DFT results

r²SCAN+rVV10 run on B2 CaCd (space group Pm-3m), (110) facet finished: surface energy = 0.80 J/m2
r2SCAN run on In5Se (space group C2/m), (11-2) facet finished: work function = 4.02 eV